Computed values

| crystal | symmetry | theory | density of states within about 0.4 eV of the Fermi level [states/eV per atom] | spin polarisation near the Fermi level [%] | largest spin moment on one atom [μB] |
|---|---|---|---|---|---|
| CrIr2Rh | I4/mmm | PBEsol | 1.026 | 13.82 | 1.164 |